DFT results

Zr3As4 in I-43d by GGA-PBEsol → volume 18.8 Å³/atom
Zr2SnN in R-3m by GGA-PBEsol → lowest optical phonon at the zone centre (negative if imaginary) 88.97 cm⁻¹
LaMg6Al2 in P4/mmm by HSE → density of states within about 0.2 eV of the Fermi level 0.296 states/eV per atom
Zr2VSe3Te3 in P3m1 by r2SCAN+rVV10 → energy of formation -1.10 eV/atom